orthorhombic magnesium orthogermanate (Mg2GeO4) (Imma) by DFT (r2SCAN) => bulk modulus B_0 163 GPa [observed: Mg2GeO4 (phase not stated): bulk modulus 179 GPa]